First-principles data

We ran SevenNet-0 (machine-learned potential) on Cs₂SnPbF₆ [P4/mmm] and found that its excess enthalpy over a mechanical mixture of Pm-3m CsPbF₃ and Pm-3m CsSnF₃ is -1.691 meV/atom.